Computed values

Within PBEsol, Ru2CoAl3(100) (space group P4/nmm) (t_film = 4.1 Å) is found to have a density of states within about 0.2 eV of the Fermi level of 1.331 states/eV per atom, a spin polarisation near the Fermi level of -38.17 % and a largest spin moment on one atom of 1.159 μB.